According to GGA-PBEsol, the band of the antisymmetric C-H stretch of CH2 bonded to C and O (one mode per cell) at the reacting site after the step O-H* + SiMe3(OEt) → O-SiMe2(OEt)* + CH4 on α-cristobalite SiO₂(101) surface with 4.9 single silanol groups per nm² (cell area 1.6 nm²) (remark: such values missed their lab check in r2SCAN+rVV10; the product may have lower forms) has a ν̃_harm of 2966 1/cm.